DFT results

r2SCAN+rVV10 gives a free-standing (001) film of 8 cation layers cut from θ (C2/m) Al2O3 (indexed on a 11.8 × 2.9 × 5.6 Å cell, bare) (remark: not checked against measurements) a surface excess stress parallel to the cell edge of length 2.90 Å (positive values indicate tension) of -1.38 N/m, a τ⊥ (surface stress normal to the 2.90 Å cell edge, tension positive) of 3.32 N/m and an absolute shear surface stress along the 2.90 Å lattice vector of 0.00 N/m.